Calculated properties

When an F atom (bonded to 2 Hf of the surface; F-surface Hf 2.06 to 2.16 Å) of reacted ClF3 (split into ClF (on O) and 2 × F (on Hf)) on bare monoclinic HfO2(001) (coverage 0.95 per nm²) is calculated with r2SCAN ΔSCF on r2SCAN+rVV10 geometries (remark: its lab check passed, but had no case like this; the surface is metastable, as it has a lower form; other products may be lower), the F 1s BE (vs. E_vac of the adsorbate-free surface, one-point calibration to experiment) is 690.44 eV.